Computed values

Compound; System; Functional; Remark; Energy of the heaped or upright form less the flat-lying form [eV]
Cu_6 cluster adsorbed on Ir(111); adsorption only, no surface reaction; DFT (PBEsol); the same calculation in r2SCAN+rVV10 missed its lab check; 0.80
Rh_3 cluster adsorbed on Ru(0001); adsorption only, no surface reaction; r2SCAN+rVV10; this method missed its lab check; 2.39
W4/MoS2 monolayer, freestanding, with 1 in 16 top S atoms vacant; adsorption only, no surface reaction; DFT (PBEsol); "the same calculation in r2SCAN+rVV10 missed its lab check; rests on an intact structure that is metastable against reacting with the surface; the flat form isn't level"; -0.60
a 5-atom Cu cluster on monolayer h-BN; unreacted with the surface; rev-vdW-DF2; "the same calculation in r2SCAN+rVV10 missed its lab check; the flat form may be barely stable, or a saddle; the flat form isn't level"; -0.22
Rh_2 cluster on hydroxylated α-Al2O3(0001) with 15.3 bridging OH groups per nm²; adsorption only, no surface reaction; HSE06+D3(BJ)//r2SCAN+rVV10; the same calculation in r2SCAN+rVV10 missed its lab check; -0.11
W_5 cluster adsorbed on Cu(100); adsorption only, no surface reaction; DFT (PBEsol); "the same calculation in r2SCAN+rVV10 missed its lab check; rests on an intact structure that is metastable against reacting with the surface"; -0.92
Zn_2 cluster adsorbed on W(110); adsorption only, no surface reaction; DFT (PBEsol); the same calculation in r2SCAN+rVV10 missed its lab check; 1.37
Zn4 cluster on H-terminated Si(111) (one H per top Si atom); adsorption only, no surface reaction; HSE06+D3(BJ)//r2SCAN+rVV10; the same calculation in r2SCAN+rVV10 missed its lab check; -0.07
Cu_2 on NH-terminated TiN(111), NH filling every site of the next N layer; adsorption only, no surface reaction; r2SCAN+rVV10; "this method missed its lab check; an idealized termination"; 0.04
3-atom Mo cluster on hydroxylated monoclinic HfO2(-111), with 2.3 terminal OH and 2.3 bridging OH per nm²; adsorption only, no surface reaction; r2SCAN+rVV10; "this method missed its lab check; may include a change of the surface itself"; 0.63
4-atom tin nucleus on the clean MgO(100) surface; adsorption only, no surface reaction; r2SCAN+rVV10; "this method missed its lab check; the flat form isn't level"; 1.55
Al_4 cluster adsorbed on Pt(111); adsorption only, no surface reaction; r2SCAN+rVV10; "this method missed its lab check; a larger cell may hold a lower, longer shape; rests on an intact structure that is metastable against reacting with the surface; the program warned about an electronic state"; 1.75
Ru_5/1T-SnS2 (monolayer); adsorption only, no surface reaction; r2SCAN+rVV10; "this method missed its lab check; a much lower form may have been missed; rests on an intact structure that is metastable against reacting with the surface; the flat form isn't level"; -1.76
Mg6 cluster adsorbed on monolayer WSe2; adsorption only, no surface reaction; rev-vdW-DF2; "the same calculation in r2SCAN+rVV10 missed its lab check; rests on an intact structure that is metastable against reacting with the surface"; 0.33
Ti 6-atom cluster on the bare (001) face of tetragonal W2N (β-Mo2N-type); adsorption only, no surface reaction; DFT (PBEsol); "the same calculation in r2SCAN+rVV10 missed its lab check; a larger cell may hold a lower, longer shape; rests on an intact structure that is metastable against reacting with the surface; the surface is metastable, as it has a lower form"; 1.17
a 6-atom Mo cluster on Rh(111); unreacted with the surface; r2SCAN+rVV10; "this method missed its lab check; the program warned about an electronic state; the slab's magnetism may be an artefact"; 0.80